Computed values

Q: What does r²SCAN give for Li2ZnSiO4 in Pmn21?
A: The quadrupole coupling size (Zn) is 6.81 MHz, the highest NQR line (Zn) is 1.80 MHz, the field gradient Vzz (Si) is 0.27 ×10²¹ V/m² and the field gradient's asymmetry (Si) is 0.07.

Task: estimate the r²SCAN result for SrNb2O3(PO4)2 in No. 166.
Answer: quadrupole coupling size (Nb) 28.1 MHz, highest NQR line (Nb) 4.69 MHz, field gradient Vzz (P) -4.05 ×10²¹ V/m² and field gradient's asymmetry (P) 0.00

Q: What does r²SCAN+rVV10 give for BaThBr6 in Pmma?
A: The quadrupole coupling size (Th) is 828 MHz and the highest NQR line (Th) is 242 MHz.

Task: estimate the r²SCAN result for the calcium platinum indium silicide CaPt2InSi in No. 129.
Answer: quadrupole coupling size (In) 100 MHz, highest NQR line (In) 16.7 MHz, field gradient Vzz (Si) -2.28 ×10²¹ V/m² and field gradient's asymmetry (Si) 0.00

Q: What does r²SCAN+rVV10 give for the Ba-Sr-Au-Al compound BaSrAuAl in No. 160?
A: The quadrupole coupling size (Sr) is 5.84 MHz, the highest NQR line (Sr) is 0.973 MHz, the field gradient Vzz (Al) is 2.06 ×10²¹ V/m², the field gradient's asymmetry (Al) is 0.00, the quadrupole coupling size (Al) is 7.32 MHz and the highest NQR line (Al) is 2.20 MHz.

Q: What does r²SCAN+rVV10 give for the rubidium plutonium zirconium selenide Rb2Pu2ZrSe6 in No. 12?
A: The quadrupole coupling size (Zr) is 3.29 MHz and the highest NQR line (Zr) is 0.963 MHz.

Task: estimate the r²SCAN result for Bi2Cu2ZrO4S2 in No. 139.
Answer: quadrupole coupling size (S) 3.19 MHz and highest NQR line (S) 1.60 MHz

Task: estimate the r²SCAN result for Sr2GdOsO6 in P21/c.
Answer: quadrupole coupling size (Gd) 76.4 MHz and highest NQR line (Gd) 38.3 MHz

Task: estimate the r²SCAN result for the Ca-In-Al compound Ca3InAl in No. 63.
Answer: quadrupole coupling size (Al) 1.82 MHz and highest NQR line (Al) 0.544 MHz

Q: What does r²SCAN give for Ti2Ni2Ir2ZnAl in No. 115?
A: The quadrupole coupling size (Zn) is 0.548 MHz, the highest NQR line (Zn) is 0.164 MHz, the field gradient Vzz (Al) is 0.51 ×10²¹ V/m², the field gradient's asymmetry (Al) is 0.00, the quadrupole coupling size (Al) is 1.80 MHz and the highest NQR line (Al) is 0.541 MHz.

Q: What does r²SCAN give for the Mg-Hf-Rh-Sn compound MgHf2Rh4Sn in No. 166?
A: The quadrupole coupling size (Hf) is 107 MHz, the highest NQR line (Hf) is 22.9 MHz, the field gradient Vzz (Sn) is 0.14 ×10²¹ V/m² and the field gradient's asymmetry (Sn) is 0.00.

Task: estimate the r²SCAN+U result for the indium niobium vanadium chloride In2Nb6VCl18 in No. 148.
Answer: quadrupole coupling size (Nb) 55.3 MHz, highest NQR line (Nb) 9.22 MHz, field gradient Vzz (V) -0.143 ×10²¹ V/m², field gradient's asymmetry (V) 0.00, quadrupole coupling size (V) 0.180 MHz and highest NQR line (V) 0.039 MHz